* LaRh2SbP (P4/nmm, #129): r2SCAN interband ε2 (0.5 eV) 44, interband ε2 (0.75 eV) 32, interband ε2 (1 eV) 23, interband ε2 (1.25 eV) 20, interband ε2 (1.5 eV) 21, interband ε2 (2 eV) 16
* Th7Os3 (P63mc, #186): r2SCAN interband ε2 (0.5 eV) 145, interband ε2 (0.75 eV) 91, interband ε2 (1 eV) 71, interband ε2 (1.25 eV) 52, interband ε2 (1.5 eV) 40, interband ε2 (2 eV) 26
* Cr2FeZnN (P4/mmm, #123): r2SCAN interband ε2 (0.5 eV) 18, interband ε2 (0.75 eV) 16, interband ε2 (1 eV) 20, interband ε2 (1.25 eV) 25, interband ε2 (1.5 eV) 32, interband ε2 (2 eV) 17
* Mg2MoIr5B2 (P4/mbm, #127): r2SCAN interband ε2 (3 eV) 24, interband ε2 (5 eV) 10